DFT results

IrBa8O2 (P-1) by HSE06 hybrid DFT -> DOS near EF (about ±0.4 eV) 0.713 states/eV per atom